{"formula": "β-Si3N4", "sg": "P63/m", "case": "Ge on Si's site next to O on N's site, charge 0, spin 1/2, on the N site with 3 Si at a mean 1.73 Å, about Cs symmetry, nucleus: N with 3 Si at 1.75 to 1.76 Å, 2.55 Å from the atom with the most spin", "xc": "HSE", "remark": "this charge is never the stable one", "smallest-magnitude principal value of the ¹⁴N hyperfine tensor [MHz]": 3.37, "principal component of A(¹⁴N) with the second-largest magnitude [MHz]": 3.37, "largest-magnitude principal component of the nitrogen-14 hyperfine interaction [MHz]": 13.8, "core-polarization correction to the ¹⁴N Fermi-contact hyperfine coupling [MHz]": -3.26}